Computed values

When MgAgAs-type LuAuSn (uniaxial strain ε = +1.6% along [001]) is calculated with SCAN, the calculated band gap is 0.1 eV.